| Crystal | Symmetry | Theory | Result |
|---|---|---|---|
| BiIn(BO3)2 | R-3 | hybrid DFT (HSE06) | calculated minimum vertical gap between the valence and conduction bands 5.43 eV; calculated band gap including spin-orbit coupling 4.34 eV; mass density 6.27 g/cm3; decomposition energy (negative if stable) 11 meV/atom |
| lanthanum hafnium oxide La2HfO5 | Pnma | hybrid DFT (HSE06) | calculated minimum vertical gap between the valence and conduction bands 5.30 eV |
| barium titanium oxide Ba3TiO5 | P3121 | hybrid DFT (HSE06) | calculated minimum vertical gap between the valence and conduction bands 4.81 eV; calculated band gap including spin-orbit coupling 4.81 eV; mass density 5.68 g/cm3; decomposition energy (negative if stable) 79 meV/atom |
| YMoSbO6 | P-421m | r2SCAN+U+rVV10 | calculated minimum vertical gap between the valence and conduction bands 3.08 eV; calculated band gap including spin-orbit coupling 2.94 eV |